DFT results

Formula; Symmetry; Theory; Total magnetic moment per atom [Bohr magnetons per atom]
Pu-Ga compound PuGa3; No. 221; PBEsol+SOC; 0.00